Computed values

rev-vdW-DF2//r²SCAN+rVV10 predicts that the reaction Mo(cht)(CO)3 → Mo(cht)(CO)2* + CO (Mo(cht)(CO)3 = tricarbonyl(cycloheptatriene)molybdenum) on model native oxide of W: a-WO3, 4.1 OH nm⁻² (cell footprint 1.46 nm²) (remark: not checked against measurements; one patch of a glass that a learned potential made) has a reaction energy (from the separated reactants to the separated products) of 0.74 eV and a reaction energy (from the separated reactants to the separated products, with the surface annealed) of 0.59 eV.
optB88-vdW//r²SCAN+rVV10 predicts that the reaction MoO2Cl2 → MoO2Cl* + Cl* at a full inhibitor layer of butanethiol (bound by BuSH + OH* → C4H9S* + H2O; 5.8 per nm²) on La2O3(0001) (hexagonal, hydroxylated, 10.0 OH/nm²) (cell footprint 1.20 nm²) (remark: not checked against measurements; includes a rearrangement of the surface; other bonds change too; the slab has a lower form; the surface has many forms, and lower ones may exist) has a reaction energy (from the separated reactants to the adsorbed products) of 0.96 eV.
optB88-vdW//r²SCAN+rVV10 predicts that the reaction HfCp2Me2 → C12H15Hf* + H* (by C-H scission; HfCp2Me2 = bis(cyclopentadienyl)dimethylhafnium) on bare Co(0001) (0.84 nm² cell) (remark: not checked against measurements; other bonds change too) has a reaction energy (from the separated reactants to the adsorbed products) of -1.33 eV.
r²SCAN+rVV10 predicts that the reaction MoO2Br* + H2 → MoHOBr(OH)* on amorphous MoO3 (OH coverage 4.1 nm⁻²) as native molybdenum oxide, functionalized via O-H* + MoO2Br2 → O-MoO2Br* + HBr (cell footprint 1.46 nm²) (remark: not checked against measurements; one patch of a glass that a learned potential made; the precursor's own reaction is doubtful; the reference surface relaxed to a lower form) has a reaction energy (from the separated reactants to the adsorbed products) of 0.31 eV.
optB88-vdW//r²SCAN+rVV10 gives the reaction HfCl4 → HfCl3* + Cl* at a full inhibitor layer of pyridine (bound by pyridine → C5H4N* + ½ H2; 5.2 per nm²) on clean c-TaN(100), distorted (cell footprint 1.54 nm²) (remark: not checked against measurements; the ideal slab's distortion is peculiar to this cell; the reference layer relaxed to a lower form) a reaction energy (from the separated reactants to the adsorbed products) of 1.45 eV.
r²SCAN+rVV10 predicts that the reaction Mo(CO)6 → Mo(CO)5* + CO* at a full inhibitor layer of ethanol (bound by EtOH → C2H5O* + ½ H2; 6.7 per nm²) on bare (100) face of TiN (cell footprint 1.78 nm²) (remark: not checked against measurements) has a reaction energy (from the separated reactants to the adsorbed products) of 0.40 eV.
optB88-vdW//r²SCAN+rVV10 predicts that the reaction [C2H3O2]* + HfCpCl3 → Cl* + [C2H3O2]Hf(C5H5)Cl2* (HfCpCl3 = trichloro(cyclopentadienyl)hafnium) at a full inhibitor layer of acetic acid (bound by AcOH + OH* → C2H3O2* + H2O; 6.7 per nm²), less one molecule per cell, on non-crystalline HfO2 with 6.7 surface OH groups per square nanometer (cell footprint 1.19 nm²) (remark: not checked against measurements; one patch of a glass that a learned potential made; other bonds change too) has a reaction energy (from the separated reactants to the adsorbed products) of -0.33 eV.
optB88-vdW//r²SCAN+rVV10 gives the reaction AlHMe2 → AlMe2* + H* (AlHMe2 = hydridodimethylaluminium) at a full inhibitor layer of aniline (bound by aniline → C6H6N* + ½ H2; 5.4 per nm²) on bare copper(111) (cell footprint 1.48 nm²) (remark: not checked against measurements; includes a rearrangement of the surface; other bonds change too; the inhibitors move aside, over an unknown barrier) a reaction energy (from the separated reactants to the adsorbed products) of -0.06 eV.
rev-vdW-DF2//r²SCAN+rVV10 gives the reaction HfCp(NMe2)3 → C11H22HfN3* + H* (by C-H scission; HfCp(NMe2)3 = (cyclopentadienyl)tris(dimethylamido)hafnium) on bare Pnma-NiSi(010) (b < a, c) (cell footprint 1.13 nm²) (remark: not checked against measurements; the slab has a lower form) a reaction energy (from the separated reactants to the adsorbed products) of -1.09 eV.
r²SCAN+rVV10 predicts that the reaction O-H* + Ru(C6H6)(chd) → O-Ru(C6H6)(chd·H)* (Ru(C6H6)(chd) = (benzene)(1,3-cyclohexadiene)ruthenium) on β-Si3N4(0001) with 6.0 OH/nm² and 6.0 NH/nm² (cell footprint 1.50 nm²) (remark: not checked against measurements; the slab has a lower form) has a reaction energy (from the separated reactants to the adsorbed products) of -0.21 eV.
r²SCAN+rVV10 gives the reaction F* + MoCl5 → Cl* + MoFCl4 on fluorine-functionalized amorphous Al2O3 at a coverage of 7.2 F/nm² (cell footprint 1.11 nm²) (remark: not checked against measurements; one patch of a glass that a learned potential made; other bonds change too; the slab has a lower form) a reaction energy (from the separated reactants to the adsorbed products) of -1.55 eV, a reaction energy (from the separated reactants to the separated products) of 1.29 eV and a desorption energy of the gaseous product of 2.84 eV.
optB88-vdW//r²SCAN+rVV10 predicts that the reaction MoCl5 → MoCl4* + Cl* at a full inhibitor layer of butylphosphonic acid (bound by BuPO3H2 → PC4H10O3* + H*; 2.8 per nm²), less one molecule per cell, on wz-CoO(0001) with 5.7 bridging OH nm⁻², as a model of the native oxide on cobalt (cell footprint 1.40 nm²) (remark: not checked against measurements; a surface atom is drawn up, over an unknown barrier; in the adsorbed product the ligand only bridges to the surface; this method nearly closes the oxide's gap) has a reaction energy (from the separated reactants to the adsorbed products) of -2.52 eV.